Calculations on the neutral arsenic vacancy (V_As) (site 3 of 3) in In4GaAs3Sb2 [Cm] (30-atom cell) with DFT-r2SCAN yield a mean outward shift of the defect site's first shell of neighbours of -0.095 Å and a largest shift of a host atom of 0.831 Å.
Calculations on the neutral sulfur vacancy (V_S) (site 4 of 8) in Cd5Zn5S8Se2 [Cm] (40-atom cell) with DFT-r2SCAN yield a mean outward shift of the defect site's first shell of neighbours of -0.258 Å and a largest shift of a host atom of 0.785 Å.
Calculations on neutral antisite aluminum on the molybdenum sublattice (Al_Mo) (next to 12 Al) in WMo3Cu2Al10 [Cmmm] (32-atom cell) with DFT-r2SCAN yield a mean outward shift of the defect site's first shell of neighbours of 0.032 Å and a largest shift of a host atom of 0.094 Å.
With DFT-r2SCAN, we obtain for the neutral silicon vacancy (V_Si) (next to 3 Zn) in La2AuZnSi2 [P-6m2] (24-atom cell) a mean outward shift of the defect site's first shell of neighbours of 0.068 Å and a largest shift of a host atom of 0.068 Å.